Simulation summary

compound  space group  system  method  remark  result  measured
trigonal Cu₂GeSe₃  P31m  -  r²SCAN  -  density of states within about 0.4 eV of the Fermi level 0.439 states/eV per atom  -
VReAs  P4/nmm  -  r²SCAN  -  density of states within about 0.4 eV of the Fermi level 0.654 states/eV per atom; highest zone-centre vibration of the computed cell 353.9 cm⁻¹  -
Ta2WN3  P-62c  on the lattice of Ta2NbN3  OFR2  -  density of states within about 0.4 eV of the Fermi level 0.382 states/eV per atom  -
tetragonal Ir₂PtRhAl₂  P4mm  -  r²SCAN  doubtful  density of states within about 0.4 eV of the Fermi level 0.717 states/eV per atom  -
orthorhombic Ir₂AsPO₈  Imm2  -  PBEsol  -  density of states within about 0.4 eV of the Fermi level 0.370 states/eV per atom; spin polarisation near the Fermi level -9.93 %; largest spin moment on one atom 0.206 μB  -
orthorhombic ScCoIr₂B₂  Cccm  -  BLYP  -  density of states within about 0.4 eV of the Fermi level 0.469 states/eV per atom  -
monoclinic Lu₂InSn₃O₆  C2/m  -3% (010) biaxial strain  r2SCAN+SOC  -  density of states within about 0.4 eV of the Fermi level 0.122 states/eV per atom; mean in-plane stress, positive in tension -7.287 GPa  -
orthorhombic SnPbGeSi  I2₁2₁2₁  -  r²SCAN  -  density of states within about 0.4 eV of the Fermi level 0.102 states/eV per atom; energy of mixing from Sn2GeSi and Pb2GeSi in the I212121 structure -0.568 meV/atom  -
trigonal Sr₃NbSn₂O₉  P-3m1  keeping the Ba₃NbSn₂O₉ lattice  PBEsol  -  density of states within about 0.4 eV of the Fermi level 0.222 states/eV per atom  -
rhombohedral MoS₂  R-3m  -  TM  -  density of states within about 0.4 eV of the Fermi level 0.460 states/eV per atom  -
orthorhombic NaLi₂O₉  Imm2  -  r²SCAN  -  density of states within about 0.4 eV of the Fermi level 0.250 states/eV per atom; highest zone-centre vibration of the computed cell 1103 cm⁻¹; energy of mixing from LiO3 and NaO3 in the Imm2 structure 1.764 meV/atom  -
monoclinic VFe  C2/c  -  PBEsol  -  density of states within about 0.4 eV of the Fermi level 1.139 states/eV per atom; spin polarisation near the Fermi level 21.62 %; highest zone-centre vibration of the computed cell 333.0 cm⁻¹; largest spin moment on one atom 1.011 μB  VFe (CsCl type, ordered, Pm-3m): ordered moment = 1.14 μB (for Fe, approximate, derived from sublattice moments of 80% ordered sample)